| Formula | Symmetry | System | Theory | Remark | Result |
|---|---|---|---|---|---|
| double perovskite Bi2MnNiO6 | P2_1/c, No. 14 | neutral Ni-site vacancy, calculated in a cell of 40 atoms | DFT-HSE06 | - | calculated maximum bandgap in the neighbourhood of the Fermi energy 1.454 eV; calculated energy separation between the highest filled and lowest empty states 0.206 eV; total spin magnetic moment of the cell 16 Bohr magnetons; maximum local spin moment 2.771 Bohr magnetons |
| Al2S2ClBr | Cm, No. 8 | - | HLE16 | - | calculated maximum bandgap in the neighbourhood of the Fermi energy 4.003 eV; calculated energy separation between the highest filled and lowest empty states 4.003 eV |
| MgInCl3 | Pm-3m, No. 221 | neutral antisite Cl on the In sublattice, calculated in a cell of 40 atoms | DFT-HSE06 | doubtful: the cell's symmetry or starting geometry may have kept it from a lower structure | calculated maximum bandgap in the neighbourhood of the Fermi energy 3.334 eV; calculated energy separation between the highest filled and lowest empty states 0.000 eV; total spin magnetic moment of the cell 1.999 Bohr magnetons; maximum local spin moment 0.676 Bohr magnetons |
| In2PAs | Pmn2_1, No. 31 | In-site Zn (next to 4 As), site fraction 1/16 | DFT-HSE06 | - | calculated maximum bandgap in the neighbourhood of the Fermi energy 0.650 eV; calculated energy separation between the highest filled and lowest empty states 0.000 eV |